{"formula": "TaC (tantalum monocarbide)", "sg": "Fm-3m", "case": "copper diffusion via vacancies, substituting for C, as a complex with a vacant C site", "xc": "PBEsol on r²SCAN geometries", "remark": "the same calculation in r2SCAN missed its lab check", "Ea for diffusion at constant cv [eV]": 2.82}